First-principles data

At the rev-vdW-DF2 level, ZnSnO2 (#187) shows a near-Fermi-level density of states (DOS, window half-width ≈ 0.2 eV) of 0.157 states/eV per atom.